{"compound": "La2NiSb", "space_group": "Pnma", "system": "(010) surface, 11.2 Å film", "method": "HSE12s", "work function Φ [eV]": 3.12}
{"compound": "SrSc4Zn5", "system": "(110) film, about 7 Å thick (on the ordered crystal's own axes), with Ca for the outermost Sr", "method": "PBEsol", "work function Φ [eV]": 3.75}
{"compound": "trigonal IrCo4Ag3", "space_group": "P3m1", "method": "HSE06", "net magnetization [μB per atom]": 1.07}
{"compound": "rhombohedral Li4SrAs2", "space_group": "R-3m", "system": "Si substitutional on As (Si_As), 1 in 14", "method": "B3PW91", "remark": "doubtful", "net spin magnetisation per cell [μB]": 1, "largest single-site spin moment (m_max) [μB]": 0.130}
{"compound": "Ga4NPAs2", "space_group": "Amm2", "system": "Si substituting for As, 1 in 8", "method": "HSE06", "substitutional energy [eV]": 1.74}
{"compound": "orthorhombic ordered BaGa1.5Al0.5", "space_group": "Fmmm", "system": "neutral Ba self-interstitial (Ba_i), 24-atom cell", "method": "WC", "DOS within ~0.4 eV of EF [states/eV per atom]": 0.541}
{"compound": "orthorhombic Zr2CuGe4", "space_group": "Cmcm", "method": "PBEsol", "cell length a [Å]": 3.773, "lattice constant b [Å]": 33.08, "c-axis lattice parameter [Å]": 3.764, "density [g cm⁻³]": 7.584, "⟨dNN⟩ [Å]": 2.624, "minimum distance between any two atoms [Å]": 2.451}
{"compound": "tetragonal Pt2Sn", "space_group": "I4/mmm", "system": "Pd substitutional on Pt (Pd_Pt), 1 in 16", "method": "PBEsol", "DOS within ~0.4 eV of EF [states/eV per atom]": 0.360}
{"compound": "triclinic NiSe2V2O10", "space_group": "P-1", "system": "neutral Se vacancy (Vac_Se), 30-atom cell", "method": "PBEsol", "net spin magnetisation per cell [μB]": 2.001, "largest single-site spin moment (m_max) [μB]": 0.818}
{"compound": "rhombohedral SrAu2Cu", "space_group": "R-3m", "system": "(10-10) face, 10.2 Å film", "method": "PET-OMat-S (machine-learned potential)", "surface formation energy [J/m²]": 0.79}
{"compound": "hexagonal Ti2Ta3Ge3", "space_group": "P63/mcm", "system": "neutral Ti vacancy (V_Ti), 32-atom cell, from the pure elements", "method": "r2SCAN", "formation enthalpy [eV]": 1.98}
{"compound": "monoclinic Y4AgSeS2", "space_group": "P2/m", "method": "r2SCAN", "DOS within ~0.4 eV of EF [states/eV per atom]": 0.513}
{"compound": "trigonal Ta2N", "space_group": "P-31m", "system": "Cd substitutional on Ta (Cd_Ta), 1 in 18", "method": "PBEsol", "substitutional energy [eV]": 3.34}
{"compound": "trigonal TaNb2SiC4", "space_group": "P3m1", "system": "neutral Ta vacancy (V_Ta), 32-atom cell", "method": "r2SCAN", "DOS within ~0.4 eV of EF [states/eV per atom]": 0.372}
{"compound": "orthorhombic CaAg2Ga", "space_group": "Pnma", "method": "HSE06", "remark": "doubtful: it includes the strain energy of another functional's geometry", "E_f [eV per atom]": -0.31}
{"compound": "trigonal Ta2TiC3", "space_group": "P-3m1", "system": "neutral Ta vacancy (V_Ta) (site 2 of 2), 48-atom cell, from the pure elements", "method": "PBEsol", "formation enthalpy [eV]": 5.77}
{"compound": "AsS2", "system": "neutral S vacancy (V_S) (next to 2 As) in a sheet, 30-atom cell, S-rich", "method": "PET-OMat-S (machine-learned potential)", "remark": "doubtful: it relaxed to a cell whose proportions differ from the given one's by over 8%", "formation enthalpy [eV]": 0.75}
{"compound": "monoclinic MoW2Mn6Si3", "space_group": "C2/m", "method": "HSEsol", "DOS within ~0.4 eV of EF [states/eV per atom]": 0.150, "Hill shear modulus [GPa]": 188.7, "aggregate Young's modulus Y (VRH) [GPa]": 471.1, "excess enthalpy over a mechanical mixture of P4/mmm WMn2Si and P4/mmm MoMn2Si [meV atom⁻¹]": 0.593, "VRH Poisson's ratio": 0.248, "polycrystalline longitudinal sound velocity [km s⁻¹]": 7.319}
{"compound": "tetragonal La2SbTe3", "space_group": "P4/nmm", "system": "neutral Te vacancy (V_Te) (site 3 of 3), 24-atom cell, from the pure elements", "method": "r2SCAN", "remark": "doubtful", "formation enthalpy [eV]": 3.18}
{"compound": "trigonal Hf2TiSiC4", "space_group": "P3m1", "system": "(11-20) face, 5.1 Å film", "method": "r2SCAN+D3(BJ)+SOC", "computed VBM–CBM gap [eV]": 0.52}
{"compound": "tetragonal ordered Ga0.8Al0.2As", "space_group": "I-4", "system": "Sn substitutional on Al (Sn_Al), 1 in 4", "method": "r2SCAN", "remark": "doubtful", "substitutional energy [eV]": 1.84}
{"compound": "hexagonal Be2Hf", "space_group": "P6/mmm", "method": "MACE-MPA-0 (machine-learned potential)", "average volume per atom [Å³ per atom]": 13.2}
{"compound": "cubic ZrRuNiIn", "space_group": "F-43m", "system": "(110) face, 4.5 Å film", "method": "HSE12s", "remark": "doubtful: it includes the strain energy of another functional's geometry", "surface formation energy [J/m²]": 1.58}
{"compound": "PtCoO2 delafossite", "system": "Al substitutional on Pt (Al_Pt), 1 in 7", "method": "r2SCAN", "remark": "doubtful", "DOS within ~0.4 eV of EF [states/eV per atom]": 0.210}